an N dangling bond (backed by two Si) near the interface of nitrided SiO2 on Si0.75Ge0.25(110) strained to Si (0.2 Å from interface 2 on the Si₀.₇₅Ge₀.₂₅ side) was studied in HISS (remark: one site in one model; the defect moves or rebonds away from this site; the same calculation in HSE06 failed its lab check on Si and SiC), where its energy of the +1/0 transition level relative to the valence-band edge of Si₀.₇₅Ge₀.₂₅ equals 0.42 eV.